When ordered Ba₀.₅Ca₀.₅TiO₃ [P4/mmm] is calculated with WC (remark: doubtful: it includes the strain energy of another functional's geometry), the E_f is -3.20 eV atom⁻¹.

When MoReS4 [P-6m2] is calculated with PBE+D3(BJ), the E_f is -0.70 eV atom⁻¹.